DFT results

DFT (r2SCAN) run on RePbF6 in R-3 finished: maximum local spin moment = 1.776 μB
HISS run on (11-20) ordered Ga0.5Al1.5NP surface in P3m1, d_slab = 7.0 Å (remark: doubtful: it includes the strain energy of another functional's geometry) finished: surface energy = 0.5 J m-2
r2SCAN+SOC run on Sc4Pd5Ag in P4/mmm, (110) surface, 9.3 Å film (remark: doubtful: it includes the strain energy of another functional's geometry) finished: surface energy = 1.2 J m-2
LC-ωPBE run on NbLi5O5 in C2/c, V_O^0 defect (site 3 of 3), 44-atom supercell (remark: doubtful) finished: calculated maximum gap around the Fermi energy = 6.125 eV
SOGGA11 run on Nb2AlZrC3 in Cm finished: density of states within about 0.4 eV of the Fermi energy = 0.369 states/eV per atom
DFT (r2SCAN) run on InTi2N MAX phase, Zr_Ti defect, 1 in every 16 substituted finished: density of states within about 0.4 eV of the Fermi energy = 0.507 states/eV per atom
optB88-vdW run on Ta3Si5C8 in Pm finished: density of states within about 0.4 eV of the Fermi energy = 0.334 states/eV per atom
hybrid DFT (HSE06) run on NiMg2O4 in Imma, Co_Ni defect, 1 in every 8 substituted finished: calculated maximum gap around the Fermi energy = 1.759 eV, calculated energy separation between the highest filled and lowest empty states = 1.759 eV, total spin magnetic moment of the cell = 3 μB, maximum local spin moment = 2.469 μB